{"compound": "non-crystalline HfO2 carrying 6.7 OH per nm² of surface", "system": "surface Hf atom (bonded to 6 O, and to Cl of the adsorbate; 3.3 Å below the adsorbate-free surface's top heavy atom) beside intact adsorbed BCl3, adsorbed at an areal density of 0.84/nm²", "method": "HSE06 ΔSCF on r²SCAN+rVV10 geometries", "remark": "its lab check passed, but had no case like this; one small patch, and a learned potential made the glass; a bond of the surface opens; less sure for a transition metal in a compound", "Hf 4f7/2 relative binding energy (substrate line set to zero) [eV]": 0.39}
{"compound": "OH-terminated α-cristobalite SiO2(101) bearing 4.9 single Si–OH groups per square nanometer", "system": "Hf atom (in C4H13HfN2O; bonded to 2 N and O, and to 2 O of the surface) of the adsorbed product of the step O-Hf(C5H5)(NMe2)2* + H2O → O-Hf(NMe2)2(OH)* + CpH (earlier: HfCp(NMe2)3 binds at O-H and loses NMe2 as HNMe2), adsorbed at an areal density of 0.61/nm²", "method": "r²SCAN ΔSCF on r²SCAN+rVV10 geometries", "remark": "not checked against measurements; the product may have lower forms; less sure for a transition metal in a compound", "Hf 4f7/2 BE shift vs. Hf bound to 3 N and 5 C in CpHf(NMe2)3 vapor [eV]": 1.38, "initial-state part of the Hf 4f7/2 shift (relative to Hf bonded to 3 N and 5 C in gaseous HfCp(NMe2)3) [eV]": 1.51, "final-state (screening) part of the Hf 4f7/2 shift (relative to Hf bonded to 3 N and 5 C in gaseous HfCp(NMe2)3) [eV]": -0.13}
{"compound": "OH- and H-passivated Si(100)-2×1 (one of each per dimer, OH lining one side of the row and H the other)", "system": "Hf atom (bonded to 4 O, and to O of the surface) of intact adsorbed Hf(OMe)4, adsorbed at an areal density of 0.85/nm²", "method": "r²SCAN ΔSCF on r²SCAN+rVV10 geometries", "remark": "not checked against measurements; less sure for a transition metal in a compound", "core-level Hf 4f7/2 binding-energy shift (relative to Hf bonded to 4 O in gaseous Hf(OMe)4) [eV]": -0.55, "initial-state part of the Hf 4f7/2 shift (relative to Hf bonded to 4 O in gaseous Hf(OMe)4) [eV]": 0.63, "final-state (screening) part of the Hf 4f7/2 shift (relative to Hf bonded to 4 O in gaseous Hf(OMe)4) [eV]": -1.18}
{"compound": "β-Si3N4 (0001) surface without adsorbates", "system": "Hf atom (in C9H24HfN3; bonded to 3 N, H and 2 C, and to N of the surface) of the adsorbed product of the step Hf(NEtMe)4 → Hf(NEtMe)3* + NEtMe*, adsorbed at an areal density of 0.67/nm²", "method": "r²SCAN ΔSCF on r²SCAN+rVV10 geometries", "remark": "not checked against measurements; the surface is metastable, as it has a lower form; the product may have lower forms; less sure, as electrons probably drifted into a level that the hole pulls down; less sure for a transition metal in a compound", "Hf 4f7/2 core-level shift (CLS) referenced to Hf coordinated by 4 N in the free Hf(NEtMe)4 molecule [eV]": 2.60, "final-state (screening) part of the Hf 4f7/2 shift (relative to Hf bonded to 4 N in gaseous Hf(NEtMe)4) [eV]": -1.12}